DFT results

With rev-vdW-DF2, we obtain for adsorbed Rh(PF3)4 on the Si-terminated (011) surface of MnP-type RhSi (axis convention b < a < c) (remark: this method missed its lab check; some starts fell apart, so it may be short-lived) a ΔE_form (ref. Rh(s), HF(g), PH3(g), H2(g)) of -8.76 eV.